B2 ScZn / DFT-LDA / density of electronic states g(E) within roughly 0.4 eV on either side of the Fermi level 0.883 states/eV per atom
TaCo2Al (space group P4/mmm) / GGA-PBEsol / volume 12 Å^3/atom
zinc blende boron phosphide (space group #216) / GGA-PBE / directionally averaged hole effective mass (harmonic mean) 0.282 mₑ
TiNbH4 (space group #123) / DFT-LDA / computed bandgap energy 0.0 eV